Calculated properties

When Nb2PdSi2 (Immm) (+0.75% uniaxial strain along [100]) is calculated with DFT-PBEsol, the lowest ω_opt(Γ) (< 0 if imaginary) is 113.5 1/cm.

When Cs2Ni4Se3S (Amm2) is calculated with DFT-r2SCAN, the lowest ω_opt(Γ) (< 0 if imaginary) is 22.00 1/cm.

When TaWMo2 (Cmmm) is calculated with EAM (force field), the lowest ω_opt(Γ) (< 0 if imaginary) is 78.02 1/cm.

When tetragonal barium peroxide (I4/mmm) (-1.5% uniaxial strain along [110]) is calculated with DFT-PBEsol, the lowest ω_opt(Γ) (< 0 if imaginary) is 153.7 1/cm.

We ran PET-MAD-S 1.6 (machine-learned potential) on In4GaP4Sb (Imm2) and found that its lowest ω_opt(Γ) (< 0 if imaginary) is 38.24 1/cm.

When NaLi2AcP2 (P-3m1) (-4.5% biaxial strain in the (0001) plane, other dimensions held) is calculated with DFT-r2SCAN, the lowest ω_opt(Γ) (< 0 if imaginary) is 112.1 1/cm, the mean electronic dielectric constant ε_∞ is 8.861 and the polarization-averaged long-wavelength refractive index is 2.977.

When NaGaAs (C2/m) (at 6 GPa) is calculated with HSE12, the lowest ω_opt(Γ) (< 0 if imaginary) is 85.43 1/cm.

We ran DFT-HSE06 on CoB (cobalt monoboride) (Pnma) (+1.6% biaxial strain in the (001) plane, other dimensions held) and found that its lowest ω_opt(Γ) (< 0 if imaginary) is 175.9 1/cm.

When CdZn3S3Te (Cm) (-1.5% uniaxial strain along [100]) is calculated with DFT-r2SCAN, the lowest ω_opt(Γ) (< 0 if imaginary) is 29.56 1/cm.

We ran DFT-r2SCAN on ZnTe (zinc telluride) (P4_2/mnm) (remark: doubtful: two programs disagree under PBEsol) and found that its lowest ω_opt(Γ) (< 0 if imaginary) is 11.98 1/cm.

We ran GAM on ZnTa2O6 (zinc tantalate) (Imm2) and found that its lowest ω_opt(Γ) (< 0 if imaginary) is -135.7 1/cm.

When Fe8B3C (P422) is calculated with DFT-r2SCAN (remark: doubtful), the lowest ω_opt(Γ) (< 0 if imaginary) is -249.4 1/cm.